DFT (r2SCAN) predicts that InRhTiMg (#99) has a spectral position of the reflectivity minimum of 570 nm and a reflectance at the dip minimum of 50 %.